Computed values

[r2SCAN meta-GGA] CuIn3Si2 (space group C2/m): ρ_calc = 5.86 g/cm³, formation energy ΔE_cp relative to the most competing phases = 51 meV/atom, cohesive energy = 3.39 eV/atom, DOS(E_F) = 0.24 per eV per atom
[r²SCAN+rVV10] Pt4CuSb3 (space group P6_3/mmc): ρ_calc = 13.38 g/cm³, formation energy ΔE_cp relative to the most competing phases = 21 meV/atom, cohesive energy = 4.97 eV/atom, DOS(E_F) = 0.40 per eV per atom
[r2SCAN meta-GGA] W6Co7 (space group R-3m): ρ_calc = 15.12 g/cm³, formation energy ΔE_cp relative to the most competing phases = 95 meV/atom, cohesive energy = 6.13 eV/atom, DOS(E_F) = 0.76 per eV per atom
[r²SCAN+rVV10] GaF3 (space group P6_322): ρ_calc = 4.93 g/cm³, cohesive energy = 4.35 eV/atom; vs measured: GaF3 (R-3c): density = 4.47 g/cm³ (298 K), cohesive energy = 4.35 eV per atom (heats of formation)
[r2SCAN meta-GGA] Sc2NiCu (space group Amm2): ρ_calc = 5.21 g/cm³, formation energy ΔE_cp relative to the most competing phases = 24 meV/atom, cohesive energy = 4.50 eV/atom, DOS(E_F) = 0.61 per eV per atom
[r²SCAN+rVV10] Ti2Nb7WSe16 (space group P-6m2): ρ_calc = 6.78 g/cm³, formation energy ΔE_cp relative to the most competing phases = 11 meV/atom, cohesive energy = 5.25 eV/atom, DOS(E_F) = 0.23 per eV per atom
[r2SCAN meta-GGA] Na2CaO2 (space group I-42d): ρ_calc = 2.43 g/cm³, cohesive energy = 3.94 eV/atom
[r2SCAN meta-GGA] TaFe2C (space group I4/mmm): ρ_calc = 10.64 g/cm³, formation energy ΔE_cp relative to the most competing phases = 119 meV/atom, cohesive energy = 6.45 eV/atom, DOS(E_F) = 0.46 per eV per atom
[r2SCAN meta-GGA] VMoC (space group Pca2_1): ρ_calc = 7.60 g/cm³, formation energy ΔE_cp relative to the most competing phases = 42 meV/atom, cohesive energy = 6.36 eV/atom, DOS(E_F) = 0.60 per eV per atom
[r2SCAN meta-GGA] NiFeN (space group P4/mmm): ρ_calc = 7.31 g/cm³, formation energy ΔE_cp relative to the most competing phases = 97 meV/atom, cohesive energy = 4.73 eV/atom, DOS(E_F) = 0.58 per eV per atom
[DFT (PBEsol)] Ti4CrAl15 (space group I4/m): ρ_calc = 3.54 g/cm³, formation energy ΔE_cp relative to the most competing phases = 13 meV/atom, DOS(E_F) = 0.43 per eV per atom
[r²SCAN+U] α-Fe2O(PO4): ρ_calc = 4.13 g/cm³, formation energy ΔE_cp relative to the most competing phases = 1 meV/atom; vs measured: density = 4.039 g/cm³ (α, single crystal)
[r2SCAN meta-GGA] Ti4O3N2 (space group Pmmm): ρ_calc = 4.96 g/cm³, formation energy ΔE_cp relative to the most competing phases = 6 meV/atom, cohesive energy = 6.71 eV/atom, DOS(E_F) = 0.35 per eV per atom
[r²SCAN+U] PtTiF4 (space group P-1): ρ_calc = 6.85 g/cm³, formation energy ΔE_cp relative to the most competing phases = 80 meV/atom, DOS(E_F) = 0.27 per eV per atom
[r2SCAN meta-GGA] Cu5O4F (space group P-1): ρ_calc = 6.06 g/cm³, formation energy ΔE_cp relative to the most competing phases = 57 meV/atom, cohesive energy = 4.01 eV/atom
[r²SCAN+U+rVV10] TiTaF7 (space group Pnnm): ρ_calc = 5.13 g/cm³, formation energy ΔE_cp relative to the most competing phases = 65 meV/atom